Q: What does HSE06 hybrid DFT give for an isolated sheet of trigonal GaAl₃N₃Sb in P3m1, no. 156 (N = 2 layers) (remark: doubtful)?
A: The D(E) averaged from about 0.2 eV below to about 0.2 eV above EF is 0.114 states/eV per atom.